compound & system & theory & remark & calculated band gap [eV] & lab value \\
\hline
rock-salt SnTe(001) & slab thickness = 15.7 Å & HSE & doubtful: the k-points may have missed a band edge, or a crossing of bands & 0.5 & bulk SnTe (NaCl type, Fm-3m): band gap 0.18 eV (300 K) \\